First-principles data

compound, symmetry, functional, result
Bi2CoO5, #36, r²SCAN+U+rVV10, density ρ 8.06 g/cm^3; E_hull (compound itself excluded from the hull) 106 meV atom⁻¹
Ba3SrO3, P4/nmm, r2SCAN meta-GGA, heat of formation -2.4 eV atom⁻¹
Mn3NiCu2, #131, r2SCAN meta-GGA, cell volume per atom 13 Å^3/atom
ZrSnS3, #62, an optimally tuned hybrid (PBE-based), tuned SR EXX fraction 25.7 %; second central moment of the Wannier function used in the tuning procedure 4.45 Å²